DFT results

crystal  space group  experimental value  functional  remark  energy of formation [eV per atom]
Ba2RuSnO6  P4/mmm  -  DFT-r2SCAN  doubtful: it includes the strain energy of another functional's geometry  -2.2
Cd4SSe3  Cm  -  DFT-PBE  -  -0.6
NiCdIn8  C222  -  DFT (LDA)  doubtful: it includes the strain energy of another functional's geometry  0.0
GeS (germanium monosulfide)  R3m  GeS (orthorhombic, Pnma): formation enthalpy = -0.358 eV/atom  PET-OMAD-S (machine-learned potential)  doubtful: it includes the strain energy of another functional's geometry  -0.3
TaW2ReS8  Pmm2  -  PBE+D3(BJ)  -  -0.9
ordered Mg0.5Zn0.5O  R-3m  -  PBE+D3(BJ)  -  -2.2
GeSn2N4  Pm  -  DFT-r2SCAN  doubtful: it includes the strain energy of another functional's geometry  0.1
HfZrSi2O8  I-4  -  LAK  doubtful: it includes the strain energy of another functional's geometry  -3.4